Calculated properties

1. nonpolar orthorhombic Pbcn polymorph of HfO2 at an Ba cation fraction of 6.25% and a compensating O-vacancy site fraction of 3.12%, stress-free, one quasi-random Hf30Ba2O62 cell: r2SCAN+rVV10 CN_eff(Ba) 7.3, average bond distance of Ba to its bonded neighbors 2.659 angstrom, CN_eff(Hf) 5.8, average bond distance of Hf to its bonded neighbors 2.088 angstrom, CN_eff(O) 2.9, average bond distance of O to its bonded neighbors 2.092 angstrom
2. Al in place of one Si atom 5.4 Å below the Si-terminated C49-TiSi2(021) surface, axes a < c < b: BEEF-vdW on rescaled rev-vdW-DF2 geometries (remark: the same calculation in rev-vdW-DF2 missed its lab check on pure metals; the real surface would probably be partly covered by its own adatoms) Al_Si defect formation energy with chemical potentials from solid Al and solid Si 0.32 eV